With PET-OMAD-S (machine-learned potential), we obtain for Ta₅Nb₂ intermetallic in I4/mmm (biaxial ε∥ = -4.5%, (001) plane) an energy relative to the unstrained cell of 41.55 meV/atom and a mean in-plane stress, positive in tension of -10.71 GPa.
Calculations on Y3GaSe4S2 in P1 (+2.4% biaxial strain in the (001) plane) with GGA-PBEsol yield an energy relative to the unstrained cell of 8.128 meV/atom and a mean in-plane stress, positive in tension of 2.291 GPa.
Calculations on BaMg₂Au₂ intermetallic in I4/mmm (uniaxially strained by +0.75% along [001]) with PET-OMAD-S (machine-learned potential) yield an energy relative to the unstrained cell of 0.187 meV/atom and a uniaxial stress, positive in tension of 0.345 GPa.
Calculations on Cu₂Al₃ intermetallic in P-3m1 (+2.4% strain along the [1-100] axis, no transverse cell relaxation) with EAM (force field) yield an energy relative to the unstrained cell of 9.097 meV/atom and a uniaxial stress, positive in tension of 8.297 GPa.
Calculations on lead tin sulfide (Pb₄SnS₅) in R-3m (shear strain of +6.75% between the [11-20] and [1-100] directions) with r²SCAN yield an energy relative to the unstrained cell of 12.74 meV/atom and a shear stress of 2.297 GPa.
Calculations on Au₃In intermetallic in Pmmn (under biaxial strain of +2.25% in the (001) plane, other dimensions fixed) with GGA-PBEsol (remark: doubtful) yield an energy relative to the unstrained cell of 16.29 meV/atom.
Calculations on Bi₄STe₅ in Cm (shear strain of +2.25% between the [010] and [001] directions) with rev-vdW-DF2 yield an energy relative to the unstrained cell of 1.313 meV/atom and a shear stress of 0.559 GPa.
Calculations on GaAl3As4 in R3m (-1% biaxial strain in the (0001) plane) with WC yield an energy relative to the unstrained cell of 2.312 meV/atom and a mean in-plane stress, positive in tension of -1.622 GPa.
Calculations on lutetium selenide (Lu₆Se₅) in C2/m (biaxial ε∥ = +1.6%, (001) plane) with PET-OMat-S (machine-learned potential) yield an energy relative to the unstrained cell of 3.634 meV/atom and a mean in-plane stress, positive in tension of 1.518 GPa.
With MACE-MPA-0 (machine-learned potential), we obtain for manganese palladium silicide (MnPd₅Si) in P4/mmm (biaxial ε∥ = +3.6%, (001) plane) an energy relative to the unstrained cell of 24.31 meV/atom and a mean in-plane stress, positive in tension of 6.481 GPa.
With r2SCAN+D3(BJ), we obtain for InSH in Pm (-2% uniaxial strain along [001]) an energy relative to the unstrained cell of 1.809 meV/atom and a uniaxial stress, positive in tension of -1.218 GPa.
With CHGNet 0.3.0 (machine-learned potential), we obtain for Rh₅Al₃ intermetallic in Cmmm (biaxial ε∥ = -1%, (010) plane) an energy relative to the unstrained cell of 1.907 meV/atom and a mean in-plane stress, positive in tension of -2.157 GPa.
Calculations on hafnium vanadium oxide (HfV₃O₆) in R-3 (biaxial ε∥ = -0.8%, (0001) plane) with r²SCAN yield an energy relative to the unstrained cell of 1.530 meV/atom and a mean in-plane stress, positive in tension of -2.292 GPa.
With PET-OMAD-S+D3(BJ) (machine-learned potential), we obtain for 8H-SiC in P6₃mc (shear strain of +1.8% between the [11-20] and [1-100] directions) an energy relative to the unstrained cell of 1.812 meV/atom and a shear stress of 3.185 GPa.
With r²SCAN, we obtain for Hf₆NiGa₂ intermetallic in P-62m (-1.5% strain along the [0001] axis, no transverse cell relaxation) (remark: doubtful) an energy relative to the unstrained cell of 3.215 meV/atom.
With GGA-PBEsol, we obtain for Fe5Si in P-62m (+0.5% biaxial strain in the (0001) plane) an energy relative to the unstrained cell of 0.856 meV/atom and a mean in-plane stress, positive in tension of 2.853 GPa.
Calculations on zinc sulfide (ZnS) in P6₃mc (biaxial ε∥ = +3%, (0001) plane) with PET-OMat-S (machine-learned potential) yield an energy relative to the unstrained cell of 15.92 meV/atom and a mean in-plane stress, positive in tension of 3.996 GPa.
Calculations on Mn₂Ga₅ intermetallic in P4/mbm (biaxial ε∥ = +3.6%, (110) plane) with r²SCAN (remark: doubtful) yield an energy relative to the unstrained cell of 17.32 meV/atom and a mean in-plane stress, positive in tension of 3.839 GPa.
Calculations on Pt7Al in Fm-3m (+3% uniaxial strain along [111]) with r²SCAN yield an energy relative to the unstrained cell of 8.505 meV/atom and a uniaxial stress, positive in tension of 6.271 GPa.
Calculations on Co2Pt2Ni3Al7 in P4/mmm (+2% biaxial strain in the (001) plane) with SevenNet-0 (machine-learned potential) yield an energy relative to the unstrained cell of 2.502 meV/atom and a mean in-plane stress, positive in tension of 1.565 GPa.
Calculations on Cr3Si-type Ti₃Pt (shear strain of +2.25% between the [110] and [001] directions) with MEAM (force field) yield an energy relative to the unstrained cell of 0.888 meV/atom and a shear stress of 0.769 GPa.
Calculations on zirconium tungsten titanium carbide (Zr₂WTi₂C₅) in R3m (uniaxially strained by +2% along [0001]) with PET-OMat-S (machine-learned potential) yield an energy relative to the unstrained cell of 5.363 meV/atom and a uniaxial stress, positive in tension of 7.635 GPa.
With MACE-MPA-0 (machine-learned potential), we obtain for palladium nickel boride (PdNi₃B₂) in Fmm2 (+2% strain along the [100] axis, no transverse cell relaxation) an energy relative to the unstrained cell of 4.035 meV/atom and a uniaxial stress, positive in tension of 6.583 GPa.
With GGA-PBEsol, we obtain for HgZn₄S₃Se₂ in Imm2 (biaxial ε∥ = +2.4%, (100) plane) an energy relative to the unstrained cell of 9.019 meV/atom and a mean in-plane stress, positive in tension of 2.856 GPa.